DFT results

H/Si(111) with one H atop every surface Si atom, recoil ejection of H from the surface, momentum imparted along the outward normal to the topmost atom, H, held to the surface by 1 H-Si bond, 1.15 nm² surface cell at 0 K by r2SCAN meta-GGA (remark: on a coarse k-mesh that may miss the band edges) => calculated slab Eg before the momentum kick 1.46 eV
atomic F adsorbed on Al/Co-terminated CoAl(110) by rev-vdW-DF2 (remark: this method missed its lab check on binding energies) => free energy of adsorption with harmonic vibrational contributions at 200 °C and 10 Pa -3.75 eV, free energy of adsorption with harmonic vibrational contributions at 300 °C and 10 Pa -3.55 eV, free energy of adsorption with harmonic vibrational contributions at 400 °C and 10 Pa -3.34 eV
overall ALD reaction IrF6(g) + 3 CH3CH2I(g) → Ir(s) + 3 C2H2(g) + 6 HF(g) + 3 HI(g) by RPBE//rev-vdW-DF2 (remark: this method missed its lab check, putting depositions too far uphill) => E_elec(products) − E_elec(reactants) 3.25 eV, free energy change of the reaction at 200 °C, 1 bar of each gas -2.97 eV, free energy change of the reaction at 300 °C, 1 bar of each gas -4.10 eV, free energy change of the reaction at 400 °C, 1 bar of each gas -5.24 eV
a-HfO2 (6.7 OH/nm²), reaction O-[C6H11]* + MoCl5 → O-MoCl4* + [C6H11]Cl at a full inhibitor layer of 3-hexyne (bound by hexyne + H* → C6H11*; 2.5 per nm²), supercell area of 1.19 nm² by r2SCAN+rVV10 (remark: an unconfirmed saddle; one patch of a glass that a learned potential made) => C–Cl distance between the reacting atoms in the transition state 3.20 Å, Mo–O distance between the reacting atoms in the transition state 1.84 Å, C–O distance between the reacting atoms in the transition state 2.34 Å, Mo–Cl distance between the reacting atoms in the transition state 2.34 Å